DFT results

With r2SCAN, we obtain for triclinic Pd2HgKF8 [No. 2] a μ_Pd of 0.30 Bohr magnetons. With r²SCAN+U, we obtain for rhombohedral FeV3P6O24 [No. 146] a μ_Fe of 4.09 Bohr magnetons. With r2SCAN, we obtain for orthorhombic MnGd3B7 [No. 63] a μ_Mn of -1.80 Bohr magnetons. With r2SCAN, we obtain for monoclinic TiPdMnSe4 [No. 8] a μ_Mn of 4.04 Bohr magnetons, a μ_Pd of -0.37 Bohr magnetons and a μ_Ti of 0.17 Bohr magnetons. With r2SCAN, we obtain for cubic Fe2Nb [No. 227] a μ_Nb of -0.21 Bohr magnetons and a μ_Fe of 2.50 Bohr magnetons. Calculations on MoFeCoNi [I-4m2] with r2SCAN yield a μ_Mo of -0.41 Bohr magnetons, a μ_Fe of 2.59 Bohr magnetons, a μ_Co of 1.16 Bohr magnetons and a μ_Ni of -0.10 Bohr magnetons. Calculations on tetragonal Rh2MnCr [No. 123] with r2SCAN yield a μ_Cr of -2.99 Bohr magnetons, a μ_Mn of 3.63 Bohr magnetons and a μ_Rh of 0.13 Bohr magnetons. With r²SCAN+rVV10, we obtain for monoclinic UH2Br2 [No. 12] a μ_U of 1.62 Bohr magnetons and a μ_Br of -0.03 Bohr magnetons. With r2SCAN, we obtain for monoclinic RuLa2Ge2 [No. 12] a μ_Ru of -0.04 Bohr magnetons. Calculations on monoclinic NpBa2K3O6 [No. 12] with r2SCAN yield a μ_Np of 1.85 Bohr magnetons. Calculations on Mn2FeSnO6 [P1] with r²SCAN+U yield a μ_Fe of -3.89 Bohr magnetons. Calculations on Li4CoMn3O8 [C2/m] with r²SCAN+U yield a μ_Co of -2.55 Bohr magnetons.